r²SCAN run on In3Co4Au (space group P-6m2), under 7.5 GPa pressure finished: density of electronic states g(E) within roughly 0.2 eV on either side of the Fermi level = 0.859 states/eV per atom, spin polarization near the Fermi level = -66.41 %, highest spin magnetic moment among all atomic sites = 2.096 μ_B
GGA-PBEsol run on PbSnCa2O6 (space group P4/mmm) (remark: doubtful) finished: density of electronic states g(E) within roughly 0.2 eV on either side of the Fermi level = 0.016 states/eV per atom
AM05 run on PdLa2O4 (space group I4/mmm), fixed La2CuO4 cell finished: density of electronic states g(E) within roughly 0.2 eV on either side of the Fermi level = 0.219 states/eV per atom
GGA-PBEsol run on CuAl2 (space group I4/mmm), under 6 GPa pressure finished: density of electronic states g(E) within roughly 0.2 eV on either side of the Fermi level = 0.361 states/eV per atom
r²SCAN+rVV10 run on RuPdZnPb (space group P4mm) finished: density of electronic states g(E) within roughly 0.2 eV on either side of the Fermi level = 0.394 states/eV per atom, average v_F = 5.166 10⁵ m/s
GGA-PBE run on Ti3ZrSi4 (space group Pmmm) finished: density of electronic states g(E) within roughly 0.2 eV on either side of the Fermi level = 0.569 states/eV per atom
GGA-PBEsol run on Ca2SbVO6 (space group I4/m) finished: density of electronic states g(E) within roughly 0.2 eV on either side of the Fermi level = 0.486 states/eV per atom, spin polarization near the Fermi level = 99.26 %, highest spin magnetic moment among all atomic sites = 1.762 μ_B
DFT-LDA run on W2Ti2CN (space group I-4m2) finished: density of electronic states g(E) within roughly 0.2 eV on either side of the Fermi level = 0.741 states/eV per atom
GGA-PBEsol run on WN (space group P63/mmc) finished: density of electronic states g(E) within roughly 0.2 eV on either side of the Fermi level = 0.391 states/eV per atom
r²SCAN+rVV10 run on PbWS3Se (space group P3m1) finished: density of electronic states g(E) within roughly 0.2 eV on either side of the Fermi level = 0.635 states/eV per atom
DFT-LDA run on BiTaI (space group P3m1) finished: density of electronic states g(E) within roughly 0.2 eV on either side of the Fermi level = 0.748 states/eV per atom, average v_F = 3.889 10⁵ m/s
WC run on In2Te3, 2D slab, ε_biax = +2.25% in plane (remark: doubtful) finished: density of electronic states g(E) within roughly 0.2 eV on either side of the Fermi level = 0.422 states/eV per atom